* AuGeSb in F-43m: optB88-vdW (remark: without LO-TO splitting) top optical phonon 112 cm⁻¹